Crystal & Space group & Functional & Result \\
\hline
Ca1 Ga5 & I4/mmm & r²SCAN & unscreened plasma energy of free electrons 5.17 eV; least unscreened plasma energy over polarisations 1.48 eV; lowest plasmon 13.50 eV; sunlight absorbed by an opaque piece 37 %; daylight through a 10 nm film 16 %; width of hyperbolic range 0.53 eV \\
Cr1 N2 & P6$_{3}$/mmc & r²SCAN & electron density of states mass 5.0 m_e; effective density of conduction states at 300 K 2.8e+20 per cm³; distance to the next conduction band 0.00 eV; hole mass 0.69 m_e; hole density of states mass 1.7 m_e; effective density of valence states at 300 K 5.8e+19 per cm³ \\